Calculated properties

compound; space group; system; theory; average DOS within approximately ±0.4 eV of the Fermi level [states/eV per atom]
InAlAsSb; R3m; Si substituting for As, 14.3% Si; DFT-PBEsol; 0.428